DFT results

a-Al2O3/a-InGaZn4O7 interface with a nearby oxygen vacancy (mixed In/Zn coordination (1 In, 3 Zn), 3.7 Å inside a-InGaZn4O7 from interface 1) was studied in HISS (remark: one site in one model; the glass itself may hold the carrier; not converged with the cell's size; a lower structure may be missing; the same calculation in HSE06 missed its lab check), where its E(+2/0) − EV, with EV of amorphous InGaZn4O7 equals 2.63 eV.
adsorbed MoF6 on hydroxylated anatase-TiO2(001), 4.7 terminal OH/nm² (adsorbed without dissociation, 0.78/nm²) was studied in r²SCAN+rVV10 (remark: the real surface's reconstruction is left out; at best metastable, as a reacted form is lower in r2SCAN+rVV10), where its Bader net charge on the adsorbed molecule or its fragments equals -0.44 e and its VL shift upon adsorption equals 0.33 eV.
The reaction MoCl5 → MoCl4* + Cl* at a full inhibitor layer of dichlorodimethylsilane (bound by SiMe2Cl2 → SiC2H6* + 2 Cl*; 2.0 per nm²), less one molecule per cell, on bare W(110) (1.48 nm² cell) was studied in r²SCAN+rVV10 (remark: not checked against measurements; from a constrained structure, not a true saddle; the inhibitors move aside, over an unknown barrier), where its TS energy relative to separated reactants equals -6.37 eV, its energy barrier with respect to the adsorbed state equals 0.28 eV and its TS energy on the inhibited surface relative to that on the uninhibited surface, each at its best site equals 0.39 eV.
Within r²SCAN-D4//ωB97X-D3(BJ), gaseous MoCpMe(CO)⁻ (doublet, anion of: carbonyl(cyclopentadienyl)(methyl)molybdenum) is found to have an electronic energy of the quartet relative to the doublet of 0.41 eV.
acetone adsorbed on bare Rh(111) (adsorbed without dissociation, 1.01/nm²) was studied in r²SCAN+rVV10, where its E_def(surface) equals 0.12 eV, its distortion energy of the adsorbate, E_dist,ads equals 1.88 eV, its interaction energy of adsorbate and substrate frozen in their adsorbed geometries equals -3.19 eV and its nonlocal correlation contribution to the adsorption energy (dispersion) equals -0.48 eV.
An O atom (bonded to 3 Ga; 2.86 Å from the defect) at interstitial H (charge -1; as H on metal; nearest metals Ga at 1.6 Å, Ga at 2.4 Å, Ga at 2.6 Å, Ga at 2.9 Å and Ga at 2.9 Å) in amorphous Ga2O3 (a-Ga2O3) was studied in r2SCAN meta-GGA (remark: such values missed their lab check; a learned potential made the glass; the structure isn't a minimum in HSE06; usually not the lowest form at this charge), where its ¹⁷O C_Q equals 3.23 MHz and its quadrupolar asymmetry parameter ηQ equals 0.87.
the reaction Ru(chd)(CO)3* + O* → Ru(CO)3* + cyclo[CH(O)CH2CH2CHCHCH]* on Ru(0001) precovered with 5.0 O per nm² (1.59 nm² cell, chd: 1,3-cyclohexadiene) was studied in harmonic transition-state theory on optB88-vdW//rev-vdW-DF2 (remark: the same calculation in rev-vdW-DF2 missed its lab check on clean surfaces' barriers; the layer rearranges into a higher form than its reference, and a lower one may exist; only an estimate, as no saddle converged; may be too fast, as any rise to the separated fragments isn't counted), where its log10 of the forward rate constant in s⁻¹ at 200 °C, per site at unit coverages equals -13.7, its log10 of the forward rate constant in s⁻¹ at 300 °C, per site at unit coverages equals -8.9 and its log10 of the forward rate constant in s⁻¹ at 400 °C, per site at unit coverages equals -5.5.
Within DFT (PBEsol), polar orthorhombic (Pca21) Hf0.5Zr0.5O2 with Dy on 18.8% of the cation sites and compensating vacancies on 4.69% of the O sites (stress-free, one quasi-random Hf13Zr13Dy6O61 cell, single domain, axis 1 the long one and 3 along the polarization as counted from fluorite) (remark: not checked against measurements; the polar phase is strongly distorted; a more distorted form of the stress-free polar phase is lower) is found to have a 31 component of the piezoelectric stress tensor e of 0.49 C m⁻², a 32 component of the piezoelectric stress tensor e of -0.31 C m⁻², a 15 component of the piezoelectric stress tensor e of 0.15 C m⁻² and a 24 component of the piezoelectric stress tensor e of 0.27 C m⁻².